When the reaction O-H* + Ru(EtCp)2 → O-Ru(EtCp)* + EtCpH (Ru(EtCp)2 = bis(ethylcyclopentadienyl)ruthenium) at a full inhibitor layer of benzotriazole (bound by benzotriazole + OH* → C6H4N3* + H2O; 2.1 per nm²) on amorphous SiO2 surface bearing 4.1 OH groups per nm² (1.45 nm² slab cell, gas phase at 10 Pa) is calculated with transition-state theory on ωB97M-V//r2SCAN+rVV10 (remark: not checked against measurements; one patch of a glass that a learned potential made; the separated products may be too high; the slab has a lower form; with estimated vibrations), the Arrhenius activation energy for product desorption into the gas phase at 250 °C is 1.08 eV and the decadic logarithm of the rate constant for release of the gaseous product from the surface in s⁻¹ at 250 °C is 7.4.